Simulation summary

Within LC-ωPBE-D3(BJ)/SMD//B3LYP-D4 with no outer waters, the aqueous conversion of [Mg(C2H4NO2)(H2O)4]⁺ (octahedral, singlet, ligand bound by 1 amine N and 1 carboxyl O) to [Mg(C2H4NO2)(H2O)5]⁺ (octahedral, singlet, ligand bound by 1 carboxyl O) (balanced by liquid water; ligand, in any protonation state: glycinate) (remark: not checked against measurements) is found to have a Gibbs energy change under standard-state conditions at 25 °C of 26.2 kJ/mol. Within LC-ωPBE-D3(BJ)/SMD//B3LYP-D4 with no outer waters, the aqueous conversion of C2H8O7P2 (singlet, closed by a hydrogen bond from an acidic OH to another of its oxygens, protonated at alcohol O and phosphoryl O ×4) to C2H8O7P2 (singlet, protonated at alcohol O and phosphoryl O ×4) (ligand, in any protonation state: 1-hydroxyethane-1,1-diphosphonate) (remark: not checked against measurements) is found to have a Gibbs energy change under standard-state conditions at 25 °C of 6.3 kJ/mol. Within LC-ωPBE-D3(BJ)/SMD//B3LYP-D4 with no outer waters, the aqueous conversion of [Ce(C2O4)(H2O)6]²⁺ (square antiprismatic, singlet, ligand bound by 2 carboxyl O) to [Ce(C2HO4)(OH)(H2O)6]²⁺ (tricapped trigonal prismatic, singlet, ligand bound by 2 carboxyl O, protonated at carboxyl O) (balanced by liquid water; ligand, in any protonation state: oxalate) (remark: not checked against measurements) is found to have a Gibbs energy change under standard-state conditions at 25 °C of 21.1 kJ/mol. the aqueous conversion of [Co(C2H4O7P2)(H2O)3]⁻ (octahedral, quintet, ligand bound by 1 alcohol O and 2 phosphoryl O, protonated at phosphoryl O) to [Co(C2H5O7P2)(OH)(H2O)3]⁻ (octahedral, singlet, ligand bound by 2 phosphoryl O, protonated at alcohol O and phosphoryl O) (balanced by liquid water; ligand, in any protonation state: 1-hydroxyethane-1,1-diphosphonate) was studied in ωB97M-V/SMD//B3LYP-D4 with no outer waters (remark: not checked against measurements; a ligand is largely a radical, so the oxidation state is only formal), where its Gibbs energy change under standard-state conditions at 25 °C equals 33.4 kJ/mol. Within r2SCAN-D4/SMD//B3LYP-D4 with no outer waters, the aqueous conversion of [CrF(H2O)5]⁺ (octahedral, quintet) to [CrF(H2O)3]⁺ (square planar, quintet) (water in the balanced reaction taken as liquid) (remark: not checked against measurements) is found to have a Gibbs energy change under standard-state conditions at 25 °C of -3.5 kJ/mol. Within ωB97M-V/SMD//B3LYP-D4 with no outer waters, the aqueous conversion of [Ru(NH3)(OH)4(H2O)] (octahedral, triplet) to [Ru(NH3)(OH)4] (trigonal bipyramidal, singlet) (balanced by liquid water) (remark: not checked against measurements) is found to have a Gibbs energy change under standard-state conditions at 25 °C of -6.9 kJ/mol. Within r2SCAN-D4/SMD//B3LYP-D4 with no outer waters, the aqueous conversion of [Fe(C10H12N2O8)(H2O)]⁻ (pentagonal bipyramidal, sextet, ligand bound by 2 amine N and 4 carboxyl O) to [Fe(C10H12N2O8)]⁻ (octahedral, sextet, ligand bound by 2 amine N and 4 carboxyl O) (balanced by liquid water; ligand, in any protonation state: ethylenediaminetetraacetate) (remark: not checked against measurements; a ligand is largely a radical, so the oxidation state is only formal) is found to have a Gibbs energy change under standard-state conditions at 25 °C of -3.9 kJ/mol. the aqueous conversion of [Zn(C3H5NO2S)(H2O)2] (distorted trigonal bipyramidal, singlet, ligand bound by 1 amine N, 1 carboxyl O and 1 thiol S) to [Zn(C3H5NO2S)(H2O)4] (octahedral, singlet, ligand bound by 1 amine N and 1 thiol S) (balanced by liquid water; ligand, in any protonation state: L-cysteinate) was studied in PBE0-D3(BJ)/SMD//B3LYP-D4 with no outer waters (remark: not checked against measurements), where its Gibbs energy change under standard-state conditions at 25 °C equals 15.0 kJ/mol. the aqueous conversion of [Co(HO2)(H2O)5]²⁺ (octahedral, quintet, ligand bound by 1 O, protonated at O) to [Co(HO2)(H2O)5]²⁺ (octahedral, singlet, ligand bound by 1 O, protonated at O) (ligand, in any protonation state: peroxide) was studied in LC-ωPBE-D3(BJ)/SMD//B3LYP-D4 with no outer waters (remark: not checked against measurements; a ligand is largely a radical, so the oxidation state is only formal), where its Gibbs energy change under standard-state conditions at 25 °C equals 83.2 kJ/mol. Within LC-ωPBE-D3(BJ)/SMD//B3LYP-D4 with no outer waters, the aqueous conversion of [Co(C2H7NO)(H2O)4]³⁺ (octahedral, singlet, ligand bound by 1 alcohol OH and 1 amine N, protonated at coordinated alcohol O) to [Co(C2H7NO)(H2O)5]³⁺ (octahedral, singlet, ligand bound by 1 amine N, protonated at alcohol O) (balanced by liquid water; ligand, in any protonation state: ethanolamine) (remark: not checked against measurements) is found to have a Gibbs energy change under standard-state conditions at 25 °C of 25.7 kJ/mol. the aqueous conversion of [La(HPO4)(H2O)8]⁺ (capped square antiprismatic, singlet, ligand bound by 1 phosphoryl O, protonated at phosphoryl O) to [La(HPO4)(H2O)7]⁺ (dodecahedral, singlet, ligand bound by 1 phosphoryl O, protonated at phosphoryl O) (balanced by liquid water; ligand, in any protonation state: phosphate) was studied in r2SCAN-D4/SMD//B3LYP-D4 with no outer waters (remark: not checked against measurements), where its Gibbs energy change under standard-state conditions at 25 °C equals 3.5 kJ/mol. the aqueous conversion of [TiOF2(OH)2]²⁻ (distorted square pyramidal, singlet) to [TiF2(OH)4]²⁻ (octahedral, singlet) (water in the balanced reaction taken as liquid) was studied in ωB97M-V/SMD//B3LYP-D4 with no outer waters (remark: not checked against measurements), where its Gibbs energy change under standard-state conditions at 25 °C equals 18.8 kJ/mol. the aqueous conversion of [Ni(CH3S)(H2O)5]⁺ (octahedral, triplet, ligand bound by 1 thiol S) to [Ni(CH3S)(H2O)4]⁺ (trigonal bipyramidal, triplet, ligand bound by 1 thiol S) (balanced by liquid water; ligand, in any protonation state: methanethiolate) was studied in PBE0-D3(BJ)/SMD//B3LYP-D4 with no outer waters (remark: not checked against measurements), where its Gibbs energy change under standard-state conditions at 25 °C equals 8.7 kJ/mol. Within PBE0-D3(BJ)/SMD//B3LYP-D4 with no outer waters, the aqueous conversion of [Co(HPO4)(H2O)5]⁺ (octahedral, singlet, ligand bound by 1 phosphoryl O, protonated at phosphoryl O) to [Co(H2PO4)(OH)(H2O)4]⁺ (octahedral, quintet, ligand bound by 1 phosphoryl O, protonated at phosphoryl O ×2) (balanced by liquid water; ligand, in any protonation state: phosphate) (remark: not checked against measurements) is found to have a Gibbs energy change under standard-state conditions at 25 °C of -22.8 kJ/mol. Within PBE0-D3(BJ)/SMD//B3LYP-D4 with no outer waters, the aqueous conversion of [Ga(C2H4NO2)(OH)(H2O)3]⁺ (octahedral, singlet, ligand bound by 1 amine N and 1 carboxyl O) to [Ga(C2H4NO2)(OH)(H2O)2]⁺ (trigonal bipyramidal, singlet, ligand bound by 1 amine N and 1 carboxyl O) (balanced by liquid water; ligand, in any protonation state: glycinate) (remark: not checked against measurements) is found to have a Gibbs energy change under standard-state conditions at 25 °C of 11.6 kJ/mol. the aqueous conversion of [NiF2(H2O)4] (octahedral, triplet) to [NiF2(H2O)3] (square pyramidal, triplet) (water in the balanced reaction taken as liquid) was studied in ωB97M-V/SMD//B3LYP-D4 with no outer waters (remark: not checked against measurements), where its Gibbs energy change under standard-state conditions at 25 °C equals 13.8 kJ/mol. Within r2SCAN-D4/SMD//B3LYP-D4 with no outer waters, the aqueous conversion of [CoBr(H2O)5]⁺ (octahedral, quartet) to [CoBr(H2O)4]⁺ (trigonal bipyramidal, quartet) (water in the balanced reaction taken as liquid) (remark: not checked against measurements) is found to have a Gibbs energy change under standard-state conditions at 25 °C of 10.8 kJ/mol. the aqueous conversion of [PbCl(H2O)3]⁺ (distorted seesaw, singlet) to [PbCl(H2O)2]⁺ (trigonal pyramidal, singlet) (balanced by liquid water) was studied in LC-ωPBE-D3(BJ)/SMD//B3LYP-D4 with no outer waters (remark: not checked against measurements), where its Gibbs energy change under standard-state conditions at 25 °C equals -4.2 kJ/mol. Within LC-ωPBE-D3(BJ)/SMD//B3LYP-D4 with no outer waters, the aqueous conversion of [Ge(C6H6O7)(OH)2(H2O)] (trigonal bipyramidal, singlet, ligand bound by 1 alcohol O and 1 carboxyl O, protonated at carboxyl O ×2) to [Ge(C6H6O7)(OH)2] (tetrahedral, singlet, ligand bound by 1 alcohol O and 1 carboxyl O, protonated at carboxyl O ×2) (balanced by liquid water; ligand, in any protonation state: citrate) (remark: not checked against measurements) is found to have a Gibbs energy change under standard-state conditions at 25 °C of -2.8 kJ/mol. the aqueous conversion of [Mg(C2H3O2)(H2O)5]⁺ (octahedral, singlet, ligand bound by 1 carboxyl O) to [Mg(C2H3O2)(H2O)4]⁺ (octahedral, singlet, ligand bound by 2 carboxyl O) (balanced by liquid water; ligand, in any protonation state: acetate) was studied in ωB97M-V/SMD//B3LYP-D4 with no outer waters (remark: not checked against measurements), where its Gibbs energy change under standard-state conditions at 25 °C equals 4.0 kJ/mol. the aqueous conversion of [MoO2(OH)2(H2O)] (distorted trigonal bipyramidal, singlet) to [MoO2(OH)2] (tetrahedral, singlet) (water in the balanced reaction taken as liquid) was studied in PBE0-D3(BJ)/SMD//B3LYP-D4 with no outer waters (remark: not checked against measurements), where its Gibbs energy change under standard-state conditions at 25 °C equals -9.2 kJ/mol. Within r2SCAN-D4/SMD//B3LYP-D4 with no outer waters, the aqueous conversion of [Ge(H2O)4]²⁺ (distorted seesaw, singlet) to [Ge(H2O)3]²⁺ (trigonal pyramidal, singlet) (water in the balanced reaction taken as liquid) (remark: not checked against measurements) is found to have a Gibbs energy change under standard-state conditions at 25 °C of 10.9 kJ/mol. Within r2SCAN-D4/SMD//B3LYP-D4 with no outer waters, the aqueous conversion of [Zn(C2H2N3)(H2O)5]⁺ (octahedral, singlet, ligand bound by 1 ring N) to [Zn(C2H2N3)(H2O)4]⁺ (trigonal bipyramidal, singlet, ligand bound by 1 ring N) (balanced by liquid water; ligand, in any protonation state: 1,2,3-triazole) (remark: not checked against measurements) is found to have a Gibbs energy change under standard-state conditions at 25 °C of 5.1 kJ/mol. the aqueous conversion of [Cu(C4H4NO2)(H2O)] (linear, singlet, ligand bound by 1 amide N) to [Cu(C4H4NO2)(H2O)2] (T-shaped, singlet, ligand bound by 1 amide N) (balanced by liquid water; ligand, in any protonation state: succinimidate) was studied in r2SCAN-D4/SMD//B3LYP-D4 with no outer waters (remark: not checked against measurements), where its Gibbs energy change under standard-state conditions at 25 °C equals -1.4 kJ/mol. Within LC-ωPBE-D3(BJ)/SMD//B3LYP-D4 with no outer waters, the aqueous conversion of [Ni(C6H5O3)(H2O)4]⁺ (octahedral, triplet, ligand bound by 1 carbonyl O and 1 phenolic O) to [Ni(C6H5O3)(H2O)5]⁺ (octahedral, triplet, ligand bound by 1 carbonyl O) (balanced by liquid water; ligand, in any protonation state: maltolate) (remark: not checked against measurements) is found to have a Gibbs energy change under standard-state conditions at 25 °C of 38.1 kJ/mol. Within PBE0-D3(BJ)/SMD//B3LYP-D4 with no outer waters, the aqueous conversion of [Cu(C2O4)(H2O)]⁻ (distorted T-shaped, singlet, ligand bound by 2 carboxyl O) to [Cu(C2O4)(H2O)2]⁻ (T-shaped, singlet, ligand bound by 1 carboxyl O) (balanced by liquid water; ligand, in any protonation state: oxalate) (remark: not checked against measurements) is found to have a Gibbs energy change under standard-state conditions at 25 °C of 20.0 kJ/mol. Within LC-ωPBE-D3(BJ)/SMD//B3LYP-D4 with no outer waters, the aqueous conversion of [Ce(C5H7O2)(H2O)7]²⁺ (tricapped trigonal prismatic, doublet, ligand bound by 2 carbonyl O) to [Ce(C5H7O2)(H2O)6]²⁺ (square antiprismatic, doublet, ligand bound by 2 carbonyl O) (balanced by liquid water; ligand, in any protonation state: acetylacetonate) (remark: not checked against measurements) is found to have a Gibbs energy change under standard-state conditions at 25 °C of -0.6 kJ/mol. Within ωB97M-V/SMD//B3LYP-D4 with no outer waters, the aqueous conversion of [Hf(C5H7O2)(OH)(H2O)4]²⁺ (pentagonal bipyramidal, singlet, ligand bound by 2 carbonyl O) to [Hf(C5H7O2)(OH)(H2O)5]²⁺ (dodecahedral, singlet, ligand bound by 2 carbonyl O) (balanced by liquid water; ligand, in any protonation state: acetylacetonate) (remark: not checked against measurements) is found to have a Gibbs energy change under standard-state conditions at 25 °C of 11.7 kJ/mol. the aqueous conversion of [Hf(C6H5O2)(OH)(H2O)5]²⁺ (dodecahedral, singlet, ligand bound by 1 phenolic O and 1 phenolic OH, protonated at coordinated phenolic O) to [Hf(C6H4O2)(H2O)6]²⁺ (dodecahedral, singlet, ligand bound by 2 phenolic O) (balanced by liquid water; ligand, in any protonation state: catecholate) was studied in ωB97M-V/SMD//B3LYP-D4 with no outer waters (remark: not checked against measurements), where its Gibbs energy change under standard-state conditions at 25 °C equals -9.6 kJ/mol. the aqueous conversion of C3H6NO2S⁻ (singlet, protonated at thiol S) to C3H6NO2S⁻ (singlet, protonated at amine N) (ligand, in any protonation state: L-cysteinate) was studied in LC-ωPBE-D3(BJ)/SMD//B3LYP-D4 with no outer waters (remark: not checked against measurements), where its Gibbs energy change under standard-state conditions at 25 °C equals 26.1 kJ/mol. Within LC-ωPBE-D3(BJ)/SMD//B3LYP-D4 with no outer waters, the aqueous conversion of [NbO(O2)2(H2O)2]⁻ (roughly pentagonal bipyramidal, singlet, ligand bound by 4 O) to [Nb(O2)2(OH)2(H2O)]⁻ (pentagonal bipyramidal, singlet, ligand bound by 4 O) (balanced by liquid water; ligand, in any protonation state: peroxide) (remark: not checked against measurements) is found to have a Gibbs energy change under standard-state conditions at 25 °C of -8.7 kJ/mol. the aqueous conversion of [Hg(OH)(H2O)2]⁺ (distorted T-shaped, singlet) to [Hg(OH)(H2O)]⁺ (linear, singlet) (water in the balanced reaction taken as liquid) was studied in PBE0-D3(BJ)/SMD//B3LYP-D4 with no outer waters (remark: not checked against measurements), where its Gibbs energy change under standard-state conditions at 25 °C equals -0.1 kJ/mol.